First-principles data

Ta$_5$NbMo$_6$ [Immm] by PET-OMat-S (machine-learned potential) (remark: without LO-TO splitting) → highest-frequency Γ mode without LO–TO splitting 235 cm⁻¹
Rb$_2$CdF$_4$ [I4/mmm] by PBEsol+D3 (remark: without LO-TO splitting) → highest-frequency Γ mode without LO–TO splitting 434 cm⁻¹